compound & space group & functional & remark & result \\
\hline
SnSiC & No. 44 & PET-OMat-S (machine-learned potential) & - & Voigt–Reuss–Hill shear modulus 47.84 GPa; E$_{Hill}$ 123.8 GPa; isotropic Poisson ratio (VRH) 0.294; Vickers hardness H$_{V}$ from an empirical formula 7.224 GPa; longitudinal sound velocity v$_{l}$ (polycrystalline) 5.707 km/s; aggregate shear-wave velocity V$_{S}$ 3.085 km/s \\
CsKBi$_{2}$O$_{5}$ & No. 1 & PBEsol & - & Voigt–Reuss–Hill shear modulus 9.15 GPa; E$_{Hill}$ 24.69 GPa; Γ-point frequency of the computational cell's topmost phonon branch 536.6 cm-1; isotropic Poisson ratio (VRH) 0.349; longitudinal sound velocity v$_{l}$ (polycrystalline) 2.682 km/s; aggregate shear-wave velocity V$_{S}$ 1.292 km/s \\
Cs$_{2}$NaP & No. 194 & SevenNet-l3i5 (machine-learned potential) & - & Voigt–Reuss–Hill shear modulus 9.18 GPa; E$_{Hill}$ 23.09 GPa; elastic constant C$_{11}$ 25.47 GPa; elastic constant C$_{12}$ 8.49 GPa; elastic constant C$_{13}$ 10.89 GPa; elastic constant C$_{33}$ 33.66 GPa \\
HfRu$_{2}$B$_{2}$ & No. 139 & MACE-MPA-0 (machine-learned potential) & - & Voigt–Reuss–Hill shear modulus 66.89 GPa; E$_{Hill}$ 182.8 GPa; elastic constant C$_{11}$ 266.4 GPa; elastic constant C$_{12}$ 173.0 GPa; elastic constant C$_{13}$ 228.7 GPa; elastic constant C$_{33}$ 340.9 GPa \\
La$_{2}$AuSi & No. 47 & MACE-MPA-0 (machine-learned potential) & doubtful: it relaxed to a cell whose proportions differ from the given one's by over 8% & Voigt–Reuss–Hill shear modulus 12.45 GPa; E$_{Hill}$ 35.01 GPa; elastic constant C$_{11}$ 69.57 GPa; elastic constant C$_{12}$ 59.66 GPa; elastic constant C$_{13}$ 56.78 GPa; elastic constant C$_{33}$ 76.06 GPa \\
Pd$_{2}$AgZn$_{6}$ & No. 189 & MACE-MPA-0 (machine-learned potential) & - & Voigt–Reuss–Hill shear modulus 21.46 GPa; E$_{Hill}$ 59.88 GPa; elastic constant C$_{11}$ 145.9 GPa; elastic constant C$_{12}$ 103.7 GPa; elastic constant C$_{13}$ 58.51 GPa; elastic constant C$_{33}$ 134.8 GPa \\
SnPbMg$_{2}$SeTe$_{3}$ & No. 6 & SevenNet-l3i5 (machine-learned potential) & - & Voigt–Reuss–Hill shear modulus 9.21 GPa; E$_{Hill}$ 24.98 GPa; isotropic Poisson ratio (VRH) 0.356; longitudinal sound velocity v$_{l}$ (polycrystalline) 2.828 km/s; aggregate shear-wave velocity V$_{S}$ 1.339 km/s; elastic Debye temperature θ$_{D}$ 138.8 K \\
La2Ag5PtAl4 & Cmmm & PET-OMat-S (machine-learned potential) & - & Voigt–Reuss–Hill shear modulus 35.38 GPa; E$_{Hill}$ 92.94 GPa; Γ-point frequency of the computational cell's topmost phonon branch 300.3 cm-1; ΔH$_{mix}$ relative to LaAg$_{3}$Al$_{2}$ (P6/mmm) and LaPt$_{3}$Al$_{2}$ (P6/mmm) 8.785 meV per atom; isotropic Poisson ratio (VRH) 0.313; longitudinal sound velocity v$_{l}$ (polycrystalline) 4.119 km/s \\